Computed values

r2SCAN + SOC predicts that conduction electrons in wurtzite aluminium arsenide in P63mc, hexagonal has a Seebeck coefficient S at T = 900 K and doping concentration 1e+18 cm⁻³ of -728 μV K⁻¹, a Seebeck coefficient S at T = 900 K and doping concentration 1e+19 cm⁻³ of -530 μV K⁻¹, a Seebeck coefficient S at T = 900 K and doping concentration 1e+20 cm⁻³ of -333 μV K⁻¹ and a Seebeck coefficient S at T = 900 K and doping concentration 1e+21 cm⁻³ of -148 μV K⁻¹.
HSE06 + SOC predicts that ordered W0.5Mo0.5Se1.5S0.5 in P-6m2, hexagonal has an intrinsic Seebeck coefficient along the a axis at 600 K of -194 μV K⁻¹ and an intrinsic Seebeck coefficient along the a axis at 900 K of -159 μV K⁻¹.
r2SCAN predicts that the 2p core orbital of calcium in B1 calcium sulphide (reference: calcium, in space group 225) has a binding energy E_B (E_VBM = 0) of 344.96 eV, a BE shift of -1.24 eV, an initial-state shift of -3.16 eV and a screening correction to the initial-state core-level shift of 1.92 eV.
r2SCAN gives spinel cadmium thioindate a specific heat capacity at 300 K of 0.346 J/(g K).